According to r2SCAN, the hydrogen–aluminum complex (H(i)–Al(Si)) in beta-N4Si3 (net spin moment: 0 μB for charge 0, 1 μB for charge -1, metastable defect configuration for charge -1) (remark: one charge is never the lowest (negative U); one charge would lose its carrier to a band; such barriers missed their lab check, and real ones can be far lower) has a classical barrier for hole capture at charge state -1 (configuration-coordinate diagram) of 1.43 eV.
According to HSE06, the nitrogen self-interstitial (N(i)) in AlN (N↑ − N↓ equivalent to 2 μB at q = +1 and 1 μB at q = 0) (remark: from an extrapolated curve; such barriers missed their lab check, and real ones can be far lower) has an electron capture barrier Eb (classical, CCD, initial charge state q = +1) of 1.30 eV.
At the DD-r²SCAN level, the hydrogen–phosphorus complex (H(i)–P(C)) in 4H-CSi (at the k site of the C sublattice, magnetization 0 μB (charge state +2) and 1 μB (charge state +1), metastable geometry in charge state +1) (remark: one charge is never the lowest (negative U); it has rearranged away from the named sites; the pair isn't bound at some charges; from an extrapolated curve; such barriers missed their lab check, and real ones can be far lower) shows an electron capture barrier Eb (classical, CCD, initial charge state q = +2) of 0.05 eV and an activation barrier for capture of an electron at charge +2, Marcus model of 0.03 eV.
According to HISS, the hydrogen–tungsten complex (H(i)–W(Hf)) in monoclinic HfO2 (N↑ − N↓ equivalent to 1 μB at q = 0 and 2 μB at q = -1) (remark: such barriers missed their lab check, and real ones can be far lower) has an electron capture barrier Eb (classical, CCD, initial charge state q = 0) of 0.00 eV and an activation barrier for capture of an electron at charge 0, Marcus model of 0.00 eV.
According to r2SCAN, interstitial N in monoclinic ZrO2 [P21/c] (net spin 0 μB at charge -1 and 1 μB at charge -2) (remark: a lower electronic state was found; one charge is never the lowest (negative U); one vibration describes it poorly; from an extrapolated curve; such barriers missed their lab check, and real ones can be far lower) has an electron capture barrier Eb (classical, CCD, initial charge state q = -1) of 0.87 eV and an activation barrier for capture of an electron at charge -1, Marcus model of 0.44 eV.
According to HISS, Co on Al's site in rhombohedral LaAlO3 [R-3c] (net spin 3 μB at charge -1 and 2 μB at charge -2) (remark: such barriers missed their lab check, and real ones can be far lower) has an electron capture barrier Eb (classical, CCD, initial charge state q = -1) of 0.14 eV and an activation barrier for capture of an electron at charge -1, Marcus model of 0.14 eV.
According to r2SCAN, Te on O's site in alpha-Al2O3 [R-3c] (net spin 0 μB at charge +2 and 1 μB at charge +1) (remark: such barriers missed their lab check, and real ones can be far lower) has an electron capture barrier Eb (classical, CCD, initial charge state q = +2) of 1.28 eV, an activation barrier for capture of an electron at charge +2, Marcus model of 1.21 eV, a classical barrier for hole capture at charge state +1 (configuration-coordinate diagram) of 0.31 eV and a Marcus barrier for valence-band hole capture by the +1 charge state of 0.16 eV.
According to HISS, the vacancy–magnesium complex (V(In)–Mg(In)) in c-In2O3 (In sites with 6 O ligands, mean bond length 2.18 Å, and 6 O ligands, mean bond length 2.19 Å, net spin moment 0 μB when the charge is -2 and 1 μB when it is -3, metastable geometry at charge -2) (remark: one charge is never the lowest (negative U); a lower electronic state was found; the pair isn't bound at some charges; one vibration describes it poorly; such barriers missed their lab check, and real ones can be far lower) has an electron capture barrier Eb (classical, CCD, initial charge state q = -2) of 1.22 eV.
According to DD-r²SCAN, the carbon–bismuth complex (C(Ge)–Bi(Ge)) in Ge (N↑ − N↓ equivalent to 1 μB at q = 0 and 0 μB at q = -1) (remark: from an extrapolated curve; such barriers missed their lab check, and real ones can be far lower) has an electron capture barrier Eb (classical, CCD, initial charge state q = 0) of 0.00 eV, an activation barrier for capture of an electron at charge 0, Marcus model of 0.00 eV, a classical barrier for hole capture at charge state -1 (configuration-coordinate diagram) of 0.38 eV and a Marcus barrier for valence-band hole capture by the -1 charge state of 0.64 eV.
According to HSE06, P on Si's site next to interstitial H in alpha-quartz SiO2 [P3221] (net spin 1 μB at charge -1 and 0 μB at charge -2, in a metastable form at charge -1) (remark: one charge is never the lowest (negative U); the pair isn't bound at some charges; such barriers missed their lab check, and real ones can be far lower) has an electron capture barrier Eb (classical, CCD, initial charge state q = -1) of 0.22 eV, an activation barrier for capture of an electron at charge -1, Marcus model of 0.25 eV and a Marcus barrier for valence-band hole capture by the -2 charge state of 1.49 eV.
According to DD-r²SCAN, the tellurium–bismuth complex (Te(Si)–Bi(Si)) in Si (N↑ − N↓ equivalent to 0 μB at q = +3 and 1 μB at q = +2) (remark: one charge is never the lowest (negative U); the pair isn't bound at some charges; such barriers missed their lab check, and real ones can be far lower) has a classical barrier for hole capture at charge state +2 (configuration-coordinate diagram) of 0.01 eV and a Marcus barrier for valence-band hole capture by the +2 charge state of 0.01 eV.
At the DD-r²SCAN level, the hydrogen–iron complex (H(i)–Fe(Ga)) in monoclinic Ga2O3 (Ga site with O coordination number 6 and average bond distance 2.00 Å, supercell moment 5 μB for charge +1, 4 μB for charge 0, metastable atomic arrangement for charge +1) (remark: the host also self-traps holes; such barriers missed their lab check, and real ones can be far lower) shows a classical barrier for hole capture at charge state 0 (configuration-coordinate diagram) of 2.14 eV and a Marcus barrier for valence-band hole capture by the 0 charge state of 1.84 eV.
According to DD-r²SCAN, the vacancy–scandium complex (V(O)–Sc(Hf)) in ordered Hf0.5Zr0.5O2 [Pc] (O site, 2 Hf + 2 Zr neighbours at a mean 2.19 Å, net moment 1 μB at charge -2 and 0 μB at charge -3, metastable form at charge -3) (remark: the pair isn't bound at some charges; such barriers missed their lab check, and real ones can be far lower) has an electron capture barrier Eb (classical, CCD, initial charge state q = -2) of 0.04 eV and an activation barrier for capture of an electron at charge -2, Marcus model of 0.05 eV.
According to HISS, N on O's site in rutile GeO2 [P42/mnm] (net spin 1 μB at charge +2 and 0 μB at charge +1, in a metastable form at charge +2) (remark: one charge is never the lowest (negative U); the carrier changes its orbital on the way; from an extrapolated curve; such barriers missed their lab check, and real ones can be far lower) has a classical barrier for hole capture at charge state +1 (configuration-coordinate diagram) of 0.08 eV.
According to DD-r²SCAN, the hydrogen–tin complex (H(i)–Sn(Ga)) in GaN (net spin moment: 0 μB for charge +2, 1 μB for charge +1, metastable defect configuration for charge +2) (remark: one charge is never the lowest (negative U); the pair isn't bound at some charges; one vibration describes it poorly; from an extrapolated curve; such barriers missed their lab check, and real ones can be far lower) has an electron capture barrier Eb (classical, CCD, initial charge state q = +2) of 0.12 eV, an activation barrier for capture of an electron at charge +2, Marcus model of 0.03 eV and a Marcus barrier for valence-band hole capture by the +1 charge state of 0.16 eV.